TiNiGe2 in Pmn21, -0.75% biaxial strain in the (001) plane by r²SCAN -> lattice parameter along the a axis 3.830 Å, b-axis length 5.876 Å, c-axis lattice parameter 5.183 Å, density 7.169 g/cm³, mean nearest-neighbour distance 2.433 Å, shortest bond length from Ni to its first coordination sphere 2.386 Å
SrRuO3 in I4/mcm, -0.75% biaxial strain in the (001) plane by PBEsol -> lattice parameter along the a axis 5.447 Å, c-axis lattice parameter 7.961 Å, density 6.654 g/cm³, mean nearest-neighbour distance 2.080 Å, shortest bond length from Sr to its first coordination sphere 2.524 Å, longest Sr–neighbour distance in the first coordination sphere 3.042 Å [lab value: unstrained SrRuO3 (orthorhombic, Pnma): density = 6.484 g/cm³]
trigonal Sn7Si5 in No. 156, (0001) in-plane biaxial strain of -2% by PBE -> lattice parameter along the a axis 4.262 Å, c-axis lattice parameter 21.79 Å, density 4.707 g/cm³, mean nearest-neighbour distance 2.593 Å, shortest bond length from Si to its first coordination sphere 2.368 Å, longest Si–neighbour distance in the first coordination sphere 2.634 Å
PbTi2SnS6 in P4/mmm by PBEsol -> lattice parameter along the a axis 4.691 Å, c-axis lattice parameter 9.389 Å, density 4.935 g/cm³, mean nearest-neighbour distance 2.537 Å
monoclinic CaMnCO5 in No. 8 by PBE+U -> lattice parameter along the a axis 5.542 Å, b-axis length 13.22 Å, c-axis lattice parameter 6.027 Å, angle β between the conventional lattice vectors a and c 99.20 degrees
orthorhombic WGeO4 in No. 52, (010) in-plane biaxial strain of -1% by r²SCAN -> lattice parameter along the a axis 5.491 Å, b-axis length 11.47 Å, c-axis lattice parameter 4.937 Å, density 6.847 g/cm³, mean nearest-neighbour distance 1.869 Å, shortest bond length from W to its first coordination sphere 1.815 Å
double perovskite Ba2CoMoO6, at 5 GPa by r²SCAN -> lattice parameter along the a axis 7.972 Å, density 6.889 g/cm³, mean nearest-neighbour distance 2.119 Å, shortest bond length from O to its first coordination sphere 1.928 Å, longest O–neighbour distance in the first coordination sphere 2.058 Å, ΔV/V -3.129 % [lab value: Ba2CoMoO6 (Fm-3m) at ambient pressure: a = 8.086 Å]
TiTa2NbO8 in Immm, at 2 GPa by r²SCAN -> lattice parameter along the a axis 5.897 Å, b-axis length 6.785 Å, c-axis lattice parameter 6.851 Å, density 7.641 g/cm³, mean nearest-neighbour distance 2.001 Å, shortest bond length from O to its first coordination sphere 1.991 Å
cubic Mn2InO4 in No. 227 by PBE+U -> lattice parameter along the a axis 8.918 Å
trigonal GaAlNP in No. 156 by PBE -> lattice parameter along the a axis 3.519 Å, c-axis lattice parameter 11.70 Å, density 3.749 g/cm³, mean nearest-neighbour distance 2.063 Å, shortest bond length from N to its first coordination sphere 1.908 Å, longest N–neighbour distance in the first coordination sphere 2.108 Å
hexagonal TiMoN2 in No. 194 by PBEsol -> lattice parameter along the a axis 2.832 Å, c-axis lattice parameter 11.08 Å, density 7.416 g/cm³, mean nearest-neighbour distance 2.133 Å, shortest bond length from Mo to its first coordination sphere 2.162 Å, longest Mo–neighbour distance in the first coordination sphere 2.162 Å
orthorhombic WRuO4 in No. 65, (010) in-plane biaxial strain of -1% by PBEsol -> lattice parameter along the a axis 6.690 Å, b-axis length 6.858 Å, c-axis lattice parameter 2.751 Å, density 9.181 g/cm³, mean nearest-neighbour distance 1.947 Å, shortest bond length from Ru to its first coordination sphere 1.989 Å
monoclinic CoPt2NiSi4 in No. 6 by PBE -> lattice parameter along the a axis 5.373 Å, b-axis length 3.428 Å, c-axis lattice parameter 5.907 Å, density 9.466 g/cm³, mean nearest-neighbour distance 2.326 Å, angle β between the conventional lattice vectors a and c 90.15 degrees
hexagonal molybdenum mononitride in No. 194, at 12 GPa by PBE -> lattice parameter along the a axis 2.826 Å, c-axis lattice parameter 11.32 Å, density 9.329 g/cm³, mean nearest-neighbour distance 2.145 Å, shortest bond length from Mo to its first coordination sphere 2.129 Å, longest Mo–neighbour distance in the first coordination sphere 2.191 Å [lab value: MoN (hexagonal) at ambient pressure: density = 9.2 g/cm³ (298 K)]
CoPd3Cu2Sn6 in P-3m1, -1% uniaxial strain along [0001] by PBEsol -> lattice parameter along the a axis 4.064 Å, c-axis lattice parameter 15.61 Å, density 9.056 g/cm³, mean nearest-neighbour distance 2.603 Å, shortest bond length from Co to its first coordination sphere 2.446 Å, longest Co–neighbour distance in the first coordination sphere 2.599 Å
trigonal Si2CGe in No. 156, -0.75% [0001] uniaxial strain by PBE -> lattice parameter along the a axis 3.473 Å, c-axis lattice parameter 23.58 Å, density 3.796 g/cm³, mean nearest-neighbour distance 2.064 Å, shortest bond length from Si to its first coordination sphere 1.895 Å, longest Si–neighbour distance in the first coordination sphere 2.362 Å